Calculated properties

- Cr3FeRh12 (space group P4/mmm): DFT-r2SCAN ΔHf -0.1 eV/atom
- K3Nd2AcTe6 (space group C2/m): r2SCAN+rVV10 shifted to the HSE06 gap long-wavelength limit of the optical refractive index n∞ 2.45, high-frequency dielectric constant 6.00, refractive index n (λ = 589 nm) 2.74, double refraction at long wavelengths 0.156, birefringence at 589 nm 0.271, direct absorption onset at α = 1 μm⁻¹ 2.71 eV
- KLiNpBr5 (space group C2/c): r2SCAN+U Np local moment 3.78 μB
- BiCl2F (space group Immm): r2SCAN+rVV10 number of 6s electrons per bismuth atom in filled states 1.9, centroid of the occupied Bi 6s PDOS (E_VBM = 0) -8.63 eV, number of 6p electrons per bismuth atom in filled states 1.3, centroid of the occupied Bi 6p PDOS (E_VBM = 0) -3.65 eV, number of 3p electrons per chlorine atom in filled states 5.4, centroid of the occupied Cl 3p PDOS (E_VBM = 0) -1.87 eV
- Mn2Co2RhPtAl2 (space group P-4m2): DFT-r2SCAN elastic constant C11 329 GPa, elastic constant C12 68.4 GPa, elastic constant C13 149 GPa, elastic constant C33 251 GPa, elastic constant C44 131 GPa, elastic constant C66 52.9 GPa
- Zr2Pd4Au3 (space group C2/m): DFT-r2SCAN average interband ε₂ between 800 and 2500 nm 25
- RhTi3S6 (space group R-3): DFT-r2SCAN DOS at EF 0.52 per eV per atom
- BaCaZnP2 (space group Cmc2_1): r2SCAN+rVV10 CBM effective mass 0.35 m0
- KBaGaF6 (space group P312): DFT-r2SCAN E_hull 72 meV per atom, cohesive energy of the solid 4.58 eV/atom, theoretical density 3.76 g cm⁻³
- C15H24CrN3 (space group R3): r2SCAN+rVV10 E_hull 296 meV per atom, cohesive energy of the solid 4.36 eV/atom, theoretical density 1.34 g cm⁻³
- C4H7InO5 (space group Cmcm): r2SCAN+rVV10 energy separation between the two highest valence bands 0.02 eV
- Sr3NiInO6 (space group C2/c): r2SCAN+U ΔHf -2.4 eV/atom
- In(SeO3)(OH) (space group P-1): DFT-r2SCAN effective mass of conduction electrons along a direction inclined 21° to the reciprocal lattice vector a* 1.0 m0, me* at 14° from the (010) plane normal 1.3 m0, me* at 13° from c 4.5 m0
- Pr4NS3Cl3 (space group P6_3mc): r2SCAN shifted to the HSE06 gap (remark: 4f levels left out) direct absorption onset at α = 1 μm⁻¹ 4.10 eV, calculated absorption onset energy minus bandgap 0.10 eV, direct absorption onset at α = 10 μm⁻¹ 4.24 eV, α_direct at λ = 589 nm 0.00 per μm, ideal PCE at 0.5 μm absorber thickness (direct transitions only) 0.0 %
- Na3Cd2OsO6 (space group C2/m): DFT-r2SCAN mean Bader charge on sodium atoms 0.87 e, mean Bader charge on cadmium atoms 1.24 e, mean Bader charge on osmium atoms 2.30 e, mean Bader charge on oxygen atoms -1.23 e
- C14H11N5 (space group P-1): DFT-HSE06 calculated E_gap 3.7 eV
- Pd2BiTe (space group P-6m2): DFT-r2SCAN (remark: metallic, and in good metals electrons carry most of the heat) K/μ 3.82, P-wave velocity VP 3.67 km s⁻¹, S-wave velocity VS 1.62 km s⁻¹, Debye sound velocity vD 1.82 km s⁻¹, characteristic Debye temperature Θ 193 K, amorphous limit of the lattice thermal conductivity 0.49 W/m·K
- TiPd4Zn3 (space group I4/mmm): DFT-r2SCAN DOS at EF 0.27 per eV per atom
- Ba5Pd2Sn (space group I4/mcm): DFT-r2SCAN (remark: metallic, and in good metals electrons carry most of the heat) K/μ 2.44, P-wave velocity VP 2.63 km s⁻¹, S-wave velocity VS 1.35 km s⁻¹, Debye sound velocity vD 1.52 km s⁻¹, characteristic Debye temperature Θ 134 K, amorphous limit of the lattice thermal conductivity 0.26 W/m·K
- Nb2Ru3Zn (space group Cmmm): DFT-r2SCAN ⟨V_Bader⟩(Nb) 12.5 Å³, ⟨V_Bader⟩(Ru) 17.7 Å³, ⟨V_Bader⟩(Zn) 11.7 Å³
- CrMn2Ru (space group P4/mmm): DFT-r2SCAN wavelength of the dip in reflectivity 610 nm, reflectivity at the dip wavelength 47 %
- Ta4MoIr5 (space group P4/mmm): DFT-r2SCAN free-carrier plasma energy without interband screening 7.19 eV, smallest principal Drude plasma energy ħω_p 6.34 eV, lowest plasmon excitation energy 14.39 eV, solar absorptance αs (opaque) 38 %, T_vis of a 10 nm film 17 %, width of the hyperbolic frequency range 0.00 eV
- NiAs-type BaO (space group P6_3/mmc): DFT-r2SCAN electron effective mass mn* (density of states) 1.3 m0, effective density of states at the conduction band edge at room temperature 3.6e+19 cm^-3, energy separation to the next conduction band 2.28 eV, hole mass 1.2 m0, hole density-of-states effective mass 2.8 m0, effective density of states at the valence band edge at room temperature 1.2e+20 cm^-3
- RbBrCl2 (space group R-3m): r2SCAN + spin-orbit coupling spin-splitting energy ΔE (VB) 0.00 meV, linear-in-k valence-band spin-splitting parameter 0.00 eV Å, spin-orbit-induced spin splitting in the conduction band 0.00 meV, SOC-induced spin-splitting parameter α (conduction band) 0.00 eV Å